First-principles data

Task: estimate the r2SCAN+rVV10 result for CdNb2O6 [C2/m].
Answer: mean atomic volume 13.2 Å³/atom

Q: What does DFT (r2SCAN) give for cubic lithium zinc antimonide?
A: The theoretical bandgap is 0.83 eV.

Task: estimate the the learned potential PET-OMATPES, at its own relaxed structure and not DFT's result for Tl2NiSbO5 [No. 1].
Answer: MLIP-relaxed volume 15.80 Å³/atom, ML-potential energy of formation for structures optimised with the same potential -1.154 eV per atom and energy relative to competing phases from a machine-learning potential at its own optimized geometries 51 meV/atom

Q: What does DFT (PBE) give for Ba2Y2Sc4O11 [Amm2]?
A: The theoretical bandgap is 3.16 eV.